Calculated properties

At the r²SCAN level, an H atom (neighbours Ga at 1.68 Å (which has 3 O), Zn at 1.94 Å (3 O); nearest O at 2.84 and 2.88 Å) at an O vacancy holding one H (charge +1; as H on metal; the missing O was bonded to 1 Ga and 2 Zn; nearest metals Ga at 1.8 Å, Zn at 1.9 Å, Zn at 2.4 Å, Zn at 3.3 Å and Zn at 3.4 Å) in amorphous gallium zinc oxide with an atomic Ga:Zn ratio of 1:2 (remark: such values missed their lab check, which had only other elements; a learned potential made the glass) shows a ²H quadrupolar coupling constant (C_Q) of 0.068 MHz and an asymmetry parameter of the nuclear quadrupole interaction of 0.03.

At the HSE06 on r2SCAN geometries level, an H atom (neighbours Zn at 1.65 Å (which has 4 O); nearest O at 2.48 and 2.65 Å; H at 1.49 Å) at two interstitial H from a split H2 (charge 0; as one H on metal and a hydroxyl; the metals nearest to either H are Zn at 1.6 Å, Zn at 2.4 Å, In at 2.5 Å, Zn at 2.6 Å and In at 2.7 Å) in amorphous In-Zn oxide (In:Zn = 2:1) (remark: such values missed their lab check, which had only other elements; a learned potential made the glass) shows a ²H quadrupolar coupling constant (C_Q) of 0.043 MHz and an asymmetry parameter of the nuclear quadrupole interaction of 0.36.

At the HSE06 on r2SCAN geometries level, an H atom (neighbours Ga at 1.65 Å (which has 3 O), Zn at 1.74 Å (3 O); nearest O at 2.56 and 2.68 Å) at an O vacancy holding one H (charge +1; as H on metal; the missing O was bonded to 1 In, 1 Ga and 1 Zn; nearest metals Ga at 1.7 Å, Zn at 1.8 Å, In at 2.3 Å, Zn at 3.4 Å and In at 3.5 Å) in amorphous indium gallium zinc oxide with an atomic ratio of In:Ga:Zn = 5:1:3 (remark: such values missed their lab check, which had only other elements; a learned potential made the glass) shows a ²H quadrupolar coupling constant (C_Q) of 0.072 MHz and an asymmetry parameter of the nuclear quadrupole interaction of 0.47.

At the r²SCAN level, an H atom (neighbours In at 2.09 Å (which has 5 O), In at 2.14 Å (5 O), In at 2.28 Å (5 O); nearest O at 2.62 and 2.63 Å) at an O vacancy holding two H (charge 0; as two H on metals; the missing O was bonded to 4 In; nearest metals In at 2.1 Å, In at 2.2 Å, In at 2.5 Å, In at 2.5 Å and Ga at 3.6 Å) in amorphous indium gallium zinc oxide with an atomic ratio of In:Ga:Zn = 3:1:2 (remark: such values missed their lab check, which had only other elements; a learned potential made the glass) shows a ²H quadrupolar coupling constant (C_Q) of 0.024 MHz and an asymmetry parameter of the nuclear quadrupole interaction of 0.61.

According to r²SCAN, an H atom (of a hydroxyl; nearest O at 0.966 and 2.72 Å; its O has Zn at 2.07 Å (which has 3 O), In at 2.24 Å (6 O), Zn at 2.25 Å (5 O)) at interstitial H (charge -1; as a hydroxyl; nearest metals Zn at 2.6 Å, Zn at 2.7 Å, In at 2.7 Å, Ga at 3.0 Å and Zn at 3.2 Å) in amorphous indium gallium zinc oxide with an atomic ratio of In:Ga:Zn = 2:1:2 (remark: such values missed their lab check, which had only other elements; a learned potential made the glass; it may ionize in a larger cell; metals trap two of the electrons, and in HSE06 such forms are almost never as stable as charge +1; includes a lasting rearrangement of the glass) has a ²H quadrupolar coupling constant (C_Q) of 0.306 MHz and an asymmetry parameter of the nuclear quadrupole interaction of 0.04.

According to r²SCAN, an H atom (of a hydroxyl; nearest O at 0.981 and 1.89 Å; its O has Ga at 2.03 Å (which has 4 O), Ga at 2.10 Å (5 O), Zn at 2.36 Å (5 O)) at interstitial H (charge +1; as a hydroxyl; nearest metals Ga at 2.4 Å, Ga at 2.4 Å, Ga at 2.5 Å, Ga at 2.9 Å and Zn at 3.1 Å) in amorphous gallium zinc oxide with an atomic Ga:Zn ratio of 5:1 (remark: such values missed their lab check, which had only other elements; a learned potential made the glass) has a ²H quadrupolar coupling constant (C_Q) of 0.247 MHz and an asymmetry parameter of the nuclear quadrupole interaction of 0.11.

At the r²SCAN level, an H atom (neighbours Ga at 1.53 Å (which has 3 O); nearest O at 2.54 and 2.67 Å) at an O vacancy with two H 2.1 and 4.1 Å away (charge +2; as one H on metal and a hydroxyl; the missing O was bonded to 1 In and 2 Ga; the metals nearest to the vacant site are Ga at 2.4 Å, In at 2.5 Å, Ga at 2.6 Å, In at 3.2 Å and In at 3.3 Å) in amorphous indium gallium zinc oxide with an atomic ratio of In:Ga:Zn = 3:2:1 (remark: such values missed their lab check, which had only other elements; a learned potential made the glass) shows a ²H quadrupolar coupling constant (C_Q) of 0.090 MHz and an asymmetry parameter of the nuclear quadrupole interaction of 0.02.

At the HSE06 on r2SCAN geometries level, an H atom (of a hydroxyl; nearest O at 0.961 and 2.34 Å; its O has Zn at 1.96 Å (which has 4 O), Ga at 2.12 Å (5 O), In at 2.52 Å (6 O)) at interstitial H (charge -1; as a hydroxyl; nearest metals Ga at 2.4 Å, Zn at 2.4 Å, Ga at 2.5 Å, Ga at 2.5 Å and In at 2.8 Å) in amorphous indium gallium zinc oxide with an atomic ratio of In:Ga:Zn = 1:4:1 (remark: such values missed their lab check, which had only other elements; a learned potential made the glass; metals trap two of the electrons, and in HSE06 such forms are almost never as stable as charge +1) shows a ²H quadrupolar coupling constant (C_Q) of 0.317 MHz and an asymmetry parameter of the nuclear quadrupole interaction of 0.07.

At the r²SCAN level, an H atom (neighbours Ga at 1.57 Å (which has 3 O), Ga at 1.85 Å (4 O); nearest O at 2.28 and 2.29 Å) at interstitial H (charge -1; as H on metal; nearest metals Ga at 1.6 Å, Ga at 1.8 Å, Ga at 2.8 Å, Ga at 2.8 Å and Ga at 3.0 Å) in a-Ga₂O₃ (remark: such values missed their lab check, which had only other elements; a learned potential made the glass; usually not the lowest form at this charge; includes a lasting rearrangement of the glass) shows a ²H quadrupolar coupling constant (C_Q) of 0.090 MHz and an asymmetry parameter of the nuclear quadrupole interaction of 0.22.

At the r²SCAN level, an H atom (neighbours Ga at 1.61 Å (which has 4 O); nearest O at 2.43 and 2.59 Å) at an O vacancy with two H 3.9 and 4.1 Å away (charge 0; as two H on metals; the missing O was bonded to 3 Ga; the metals nearest to the vacant site are Ga at 2.1 Å, Ga at 2.1 Å, Ga at 2.8 Å, Ga at 2.9 Å and Ga at 2.9 Å) in amorphous indium gallium oxide with an atomic In:Ga ratio of 1:5 (remark: such values missed their lab check, which had only other elements; a learned potential made the glass; includes a lasting rearrangement of the glass) shows a ²H quadrupolar coupling constant (C_Q) of 0.058 MHz and an asymmetry parameter of the nuclear quadrupole interaction of 0.17.

At the r²SCAN level, an H atom (neighbours In at 1.83 Å (which has 5 O), In at 2.10 Å (5 O); nearest O at 2.49 and 2.59 Å) at an O vacancy holding two H (charge 0; as two H on metals; the missing O was bonded to 1 In and 2 Ga; nearest metals Ga at 1.8 Å, In at 2.2 Å, Ga at 2.4 Å, Ga at 3.4 Å and Ga at 3.8 Å) in amorphous In-Ga-Zn oxide (In:Ga:Zn = 2:3:1) (remark: such values missed their lab check, which had only other elements; a learned potential made the glass) shows a ²H quadrupolar coupling constant (C_Q) of 0.037 MHz and an asymmetry parameter of the nuclear quadrupole interaction of 0.66.

According to HSE06 on r2SCAN geometries, an H atom (neighbours Zn at 1.73 Å (which has 4 O), In at 1.88 Å (3 O); nearest O at 2.42 and 2.61 Å) at an O vacancy holding two H (charge 0; as two H on metals; the missing O was bonded to 2 In and 1 Ga; nearest metals In at 1.8 Å, Ga at 2.0 Å, In at 2.9 Å, Zn at 3.1 Å and In at 3.3 Å) in amorphous indium gallium zinc oxide with an atomic ratio of In:Ga:Zn = 3:1:1 (remark: such values missed their lab check, which had only other elements; a learned potential made the glass; includes a lasting rearrangement of the glass) has a ²H quadrupolar coupling constant (C_Q) of 0.053 MHz and an asymmetry parameter of the nuclear quadrupole interaction of 0.43.

At the LAK on r2SCAN geometries level, an H atom (neighbours Ga at 1.63 Å (which has 3 O), Zn at 1.97 Å (3 O); nearest O at 2.82 and 2.82 Å) at an O vacancy holding two H (charge 0; as two H on metals; the missing O was bonded to 2 Ga and 1 Zn; nearest metals Ga at 1.8 Å, Zn at 2.0 Å, Zn at 3.0 Å, Zn at 3.1 Å and Ga at 3.2 Å) in amorphous Ga-Zn oxide (Ga:Zn = 1:1) (remark: such values missed their lab check, which had only other elements; a learned potential made the glass; includes a lasting rearrangement of the glass) shows a ²H quadrupolar coupling constant (C_Q) of 0.070 MHz and an asymmetry parameter of the nuclear quadrupole interaction of 0.15.

According to LAK on r2SCAN geometries, an H atom (of a hydroxyl; nearest O at 0.970 and 2.24 Å; its O has Ga at 1.94 Å (which has 5 O), In at 2.32 Å (6 O), In at 2.59 Å (5 O)) at interstitial H (charge -1; as a hydroxyl; nearest metals Ga at 2.3 Å, Ga at 2.6 Å, In at 2.6 Å, In at 2.9 Å and Ga at 3.1 Å) in amorphous In-Ga oxide (In:Ga = 1:1) (remark: such values missed their lab check, which had only other elements; a learned potential made the glass; metals trap two of the electrons, and in HSE06 such forms are almost never as stable as charge +1; includes a lasting rearrangement of the glass) has a ²H quadrupolar coupling constant (C_Q) of 0.291 MHz and an asymmetry parameter of the nuclear quadrupole interaction of 0.03.

According to r²SCAN, an H atom (neighbours Zn at 1.77 Å (which has 4 O), In at 1.85 Å (4 O); nearest O at 2.45 and 2.54 Å) at an O vacancy holding one H (charge -1; as H on metal; the missing O was bonded to 2 In, 1 Ga and 1 Zn; nearest metals In at 1.8 Å, Zn at 1.9 Å, Ga at 2.3 Å, In at 2.6 Å and Zn at 3.0 Å) in a-InGaZnO₄ (remark: such values missed their lab check, which had only other elements; a learned potential made the glass; it may ionize in a larger cell; metals trap two of the electrons, and in HSE06 such forms are almost never as stable as charge +1) has a ²H quadrupolar coupling constant (C_Q) of 0.039 MHz and an asymmetry parameter of the nuclear quadrupole interaction of 0.83.

At the HSE06 on r2SCAN geometries level, an H atom (of a hydroxyl; nearest O at 1.002 and 1.73 Å; its O has In at 2.14 Å (which has 4 O), In at 2.20 Å (5 O), In at 2.58 Å (6 O)) at an O vacancy holding two H (charge +2; as one H on metal and a hydroxyl; the missing O was bonded to 3 In; nearest metals In at 1.9 Å, In at 2.2 Å, In at 2.7 Å, In at 3.1 Å and In at 3.3 Å) in amorphous indium zinc oxide with an atomic In:Zn ratio of 5:1 (remark: such values missed their lab check, which had only other elements; a learned potential made the glass) shows a ²H quadrupolar coupling constant (C_Q) of 0.189 MHz and an asymmetry parameter of the nuclear quadrupole interaction of 0.03.

At the LAK on r2SCAN geometries level, an H atom (of a hydroxyl; nearest O at 0.974 and 2.38 Å; its O has In at 2.16 Å (which has 5 O), In at 2.24 Å (5 O), In at 2.65 Å (5 O)) at an O vacancy holding two H (charge +2; as one H on metal and a hydroxyl; the missing O was bonded to 2 In, 1 Ga and 1 Zn; nearest metals Zn at 2.0 Å, In at 2.2 Å, In at 2.3 Å, Ga at 2.5 Å and In at 3.4 Å) in amorphous indium gallium zinc oxide with an atomic ratio of In:Ga:Zn = 1:2:1 (remark: such values missed their lab check, which had only other elements; a learned potential made the glass) shows a ²H quadrupolar coupling constant (C_Q) of 0.277 MHz and an asymmetry parameter of the nuclear quadrupole interaction of 0.05.

At the HSE06 on r2SCAN geometries level, an H atom (of a hydroxyl; nearest O at 0.991 and 1.74 Å; its O has In at 2.14 Å (which has 6 O), In at 2.16 Å (5 O)) at interstitial H (charge -1; as a hydroxyl; nearest metals Ga at 2.4 Å, In at 2.4 Å, In at 2.5 Å, In at 2.7 Å and In at 3.5 Å) in amorphous In-Ga oxide (In:Ga = 3:1) (remark: such values missed their lab check, which had only other elements; a learned potential made the glass; metals trap two of the electrons, and in HSE06 such forms are almost never as stable as charge +1; includes a lasting rearrangement of the glass) shows a ²H quadrupolar coupling constant (C_Q) of 0.216 MHz and an asymmetry parameter of the nuclear quadrupole interaction of 0.09.

At the LAK on r2SCAN geometries level, an H atom (neighbours Zn at 1.60 Å (which has 3 O), Zn at 1.69 Å (4 O); nearest O at 2.73 and 2.84 Å) at interstitial H (charge -1; as H on metal; nearest metals Zn at 1.6 Å, Zn at 1.7 Å, Zn at 3.2 Å, Zn at 3.2 Å and Zn at 3.2 Å) in amorphous indium zinc oxide with an atomic In:Zn ratio of 1:2 (remark: such values missed their lab check, which had only other elements; a learned potential made the glass; usually not the lowest form at this charge; the sign means little, as η is near 1) shows a ²H quadrupolar coupling constant (C_Q) of 0.053 MHz and an asymmetry parameter of the nuclear quadrupole interaction of 0.91.

At the LAK on r2SCAN geometries level, an H atom (of a hydroxyl; nearest O at 0.999 and 1.61 Å; its O has Zn at 1.99 Å (which has 4 O), Zn at 2.04 Å (4 O), Zn at 2.07 Å (5 O)) at interstitial H (charge +1; as a hydroxyl; nearest metals Zn at 2.3 Å, Zn at 2.4 Å, Zn at 2.6 Å, Zn at 2.7 Å and Zn at 2.8 Å) in amorphous indium zinc oxide with an atomic In:Zn ratio of 1:5 (remark: such values missed their lab check, which had only other elements; a learned potential made the glass; includes a lasting rearrangement of the glass) shows a ²H quadrupolar coupling constant (C_Q) of 0.187 MHz and an asymmetry parameter of the nuclear quadrupole interaction of 0.04.

At the r²SCAN level, an H atom (neighbours Zn at 1.64 Å (which has 3 O), Zn at 1.65 Å (3 O); nearest O at 2.45 and 2.72 Å) at interstitial H (charge -1; as H on metal; nearest metals Zn at 1.6 Å, Zn at 1.7 Å, In at 3.3 Å, Zn at 3.5 Å and In at 3.6 Å) in amorphous In-Zn oxide (In:Zn = 1:1) (remark: such values missed their lab check, which had only other elements; a learned potential made the glass; usually not the lowest form at this charge; the sign means little, as η is near 1) shows a ²H quadrupolar coupling constant (C_Q) of 0.050 MHz and an asymmetry parameter of the nuclear quadrupole interaction of 0.99.

According to r²SCAN, an H atom (of a hydroxyl; nearest O at 0.990 and 1.84 Å; its O has Zn at 2.02 Å (which has 4 O), Zn at 2.06 Å (4 O), In at 2.20 Å (5 O)) at interstitial H (charge +1; as a hydroxyl; nearest metals Zn at 2.4 Å, Zn at 2.4 Å, Zn at 2.6 Å, Zn at 2.6 Å and In at 2.6 Å) in amorphous indium zinc oxide with an atomic In:Zn ratio of 1:3 (remark: such values missed their lab check, which had only other elements; a learned potential made the glass) has a ²H quadrupolar coupling constant (C_Q) of 0.220 MHz and an asymmetry parameter of the nuclear quadrupole interaction of 0.05.

At the r²SCAN level, an H atom (of a hydroxyl; nearest O at 0.972 and 2.18 Å; its O has Ga at 1.88 Å (which has 5 O), Zn at 2.01 Å (5 O)) at interstitial H (charge -1; as a hydroxyl; nearest metals Ga at 2.4 Å, Zn at 2.5 Å, Zn at 2.7 Å, Ga at 3.2 Å and Ga at 3.2 Å) in amorphous gallium zinc oxide with an atomic Ga:Zn ratio of 2:1 (remark: such values missed their lab check, which had only other elements; a learned potential made the glass; metals trap two of the electrons) shows a ²H quadrupolar coupling constant (C_Q) of 0.274 MHz and an asymmetry parameter of the nuclear quadrupole interaction of 0.06.

According to HSE06 on r2SCAN geometries, an H atom (neighbours Zn at 1.61 Å (which has 3 O); nearest O at 2.55 and 2.81 Å; H at 1.59 Å) at two interstitial H from a split H2 (charge 0; as one H on metal and a hydroxyl; the metals nearest to either H are Zn at 1.6 Å, Zn at 2.5 Å, In at 2.6 Å, In at 2.6 Å and In at 2.8 Å) in amorphous indium gallium zinc oxide with an atomic ratio of In:Ga:Zn = 1:1:2 (remark: such values missed their lab check, which had only other elements; a learned potential made the glass) has a ²H quadrupolar coupling constant (C_Q) of 0.052 MHz and an asymmetry parameter of the nuclear quadrupole interaction of 0.27.